At the HSE06 level, P on C's site next to a vacancy of C in 4H-SiC [P63mc] (4H polytype, charge +2, spin 1/2, on the quasi-cubic site of C and the quasi-cubic site of C, about C1 symmetry, nucleus: Si with 3 C at 1.87 to 1.91 Å and 1 Si at 2.63 Å, 3.31 Å from the atom with the most spin) (remark: the isotropic part lacks core polarization) shows a ²⁹Si isotropic hf coupling (A_xx + A_yy + A_zz)/3 of -26.0 MHz and an anisotropic ²⁹Si hyperfine constant b (A∥ = a + 2b) of -8.63 MHz.

At the r2SCAN+rVV10 level, MoF6 adsorbed on amorphous HfO2 with 6.7 OH per nm² (coverage 0.84 per nm², intact) (remark: not checked against measurements; partly dissociated, with a bond stretched by over 18%; one small patch, and a learned potential made the glass; a bond of the surface opens) shows an adsorption energy (negative if bound) of -2.19 eV.

At the HSE06 level, N occupying the oxygen site in underdense a-InGaZnO4 (ρ = 5.53 g cm⁻³) (at an O site originally bonded to Zn at 1.98 Å, In at 2.15 Å, In at 2.40 Å, In at 2.40 Å, Fermi level at the conduction band minimum, against ½N2 and ½O2) (remark: a learned potential made the glass; not checked against measurements, and a related check on crystals missed; a single hole may be bound too weakly; one site in one model) shows an E_f (q = 0) of 4.60 eV.

According to PBE0-D3(BJ) on r2SCAN+rVV10 geometries, one N2 molecule in hydrogenated amorphous silicon (a-Si:H) containing 10% hydrogen (H12Si108 supercell) (remark: not checked against measurements; a learned potential made the glass; for the intact gas, which may also react with the glass; may be too low, as a cell with no path isn't counted; in some cells the gas is partly an ion, which semilocal DFT favours) has a median permeation barrier over 3 cells (highest point on the lowest-barrier path through the glass, relative to the free gas) of 2.43 eV and a diffusion energy barrier ΔE_diff (top of the easiest pathway through the glass, with the lowest-energy site as zero), median value for 3 cells of 2.07 eV.

At the RPBE//r2SCAN+rVV10 level, the etch step ClF3(g) → ClF2 (on 1 O) + F (on 1 Mo) (ClF3 breaking its Cl-F bond) on bare α-MoO3(010) (1.29 nm² cell) (remark: not checked against measurements; the slab may be too thin) shows a reaction barrier with respect to the adsorbed reactant of 0.55 eV, a transition-state energy vs. reactants at infinite separation of 0.86 eV, an activation energy of the reverse reaction of 0.02 eV and an overall barrier height, max(E_j − E_i) for state j after state i of 0.86 eV.

At the HSE06 on r2SCAN+rVV10 geometries level, the 180° domain wall on the (10-10) plane in wurtzite Zn0.917Mg0.083O (the zigzag inversion boundary IDB*, one random arrangement of 216 sites) (remark: not checked against measurements) shows an areal energy density of the domain wall of 142 mJ/m² and a mean DW migration barrier, planar wall, per step of 230 mJ/m².

At the r2SCAN with semicore states level, a Zn atom (bonded to 4 O at 1.99 to 2.04 Å) in amorphous indium zinc oxide with an atomic In:Zn ratio of 1:2 (defect-free, quenched sample 1) (remark: such values missed their lab check; a learned potential made the glass) shows a ⁶⁷Zn NQCC (C_Q) of -18.5 MHz.

According to r2SCAN, O_i in amorphous Ga2O3 (at a site where it rests at charge 0 as a peroxide ion, with O bonded to Ga at 1.95 Å, Ga at 1.97 Å, and O bonded to Ga at 1.91 Å, Ga at 2.03 Å) (remark: a learned potential made the glass; not checked against measurements, and a related check on crystals missed; one site in one model) has a charge-state transition level (0/2-) referenced to the VBM of 0.97 eV.

According to r2SCAN, an O atom (bonded to 1 In and 2 Ga; 3.36 Å from the defect) at interstitial H (charge -1; as H on metal; nearest metals In at 1.7 Å, In at 2.0 Å, Ga at 3.2 Å, Ga at 3.5 Å and In at 3.5 Å) in amorphous indium gallium oxide with an atomic In:Ga ratio of 1:1 (remark: such values missed their lab check; a learned potential made the glass; usually not the lowest form at this charge; includes a lasting rearrangement of the glass) has an electric quadrupole coupling constant C_Q of the O-17 nucleus of 6.19 MHz and a quadrupolar asymmetry of 0.19.

According to LAK on r2SCAN geometries, a Ga atom (neighbours O at 1.80, 1.90 and 1.95 Å; nearest metal Ga at 2.87 Å; 4.85 Å from the defect) with the most spin in its sphere at an O vacancy holding one H (charge 0; as H on metal; the missing O was bonded to 2 Ga and 1 Zn; nearest metals Zn at 1.6 Å, Ga at 1.9 Å, Ga at 2.2 Å, Zn at 3.3 Å and Zn at 3.6 Å) in amorphous gallium zinc oxide with an atomic Ga:Zn ratio of 2:1 (remark: not checked against measurements; a learned potential made the glass; the isotropic part lacks core polarization; this form is never the stable one in HSE06) has a Fermi contact term of the ⁶⁹Ga nucleus of 1380 MHz, a smallest-magnitude principal value of the ⁶⁹Ga hyperfine tensor of 1312 MHz, a ⁶⁹Ga hyperfine principal value (intermediate in magnitude) of 1316 MHz and a principal ⁶⁹Ga hyperfine coupling constant of largest magnitude of 1513 MHz.

According to DD-PBE0 on HSE06 geometries, a Ga antisite on the N site (GaN) in wurtzite GaN [P6_3mc, no. 186] (charge -1, spin 1/2, about Cs symmetry, nucleus: Ga with 4 N at 1.91 to 1.95 Å, 4.94 Å from the atom with the most spin, mean of 2 alike) has a ⁶⁹Ga nuclear quadrupole coupling eQV_zz/h of 6.09 MHz and a N↑ − N↓ in the atom's Voronoi cell of 0.006 electrons.

At the transition-state theory on r2SCAN+rVV10 level, Mo(CO)6 adsorbed on a full inhibitor layer of 2,2,6,6-tetramethyl-3,5-heptanedione (enol) (bound by Hthd + OH* → C11H19O2* + H2O; 1.4 per nm²), less one molecule per cell, on amorphous SiO2 with 4.1 OH per nm² (1.45 nm² cell, gas at 10 Pa) (remark: not checked against measurements; one patch of a glass that a learned potential made; the slab has a lower form; with estimated vibrations) shows a log10 θ_eq of the intact molecule at 250 °C, neglecting reactions of -5.2.

At the B2GP-PLYP-D3(BJ)//ωB97X-D3(BJ) level, the gas-phase dissociative ionization e⁻ + SiF2(OH) → SiF(OH)⁺ + F + 2 e⁻ (remark: not checked against measurements) shows a thermodynamic threshold (T = 0 K) of 14.29 eV.

According to HSE06, wurtzite Al0.67Sc0.33N with Be on 8.33% of the cation sites and O on 8.33% of the anion sites (stress-free, one quasi-random Al28Sc16Be4N44O4 cell) (remark: this method missed its lab check) has a computed energy gap (counting any defect levels) of 4.23 eV.

According to scalar-relativistic r2SCAN, an isolated neutral Mn–Cs atom pair (lowest electronic state found) has a HOMO level at 0.7 Å separation of -4.89 eV, a HOMO level at 0.8 Å separation of -4.38 eV, a HOMO level at 0.9 Å separation of -4.65 eV, a HOMO level at 1 Å separation of -5.52 eV, a HOMO level at 1.1 Å separation of -4.98 eV and a HOMO level at 1.2 Å separation of -4.87 eV.

According to r2SCAN-D4//PBE0-D3(BJ), the gas-phase reaction AlMe2(nPr) → AlHMe2 + propene (remark: not checked against measurements) has a ΔH_298K for the reaction of 114.4 kJ mol⁻¹.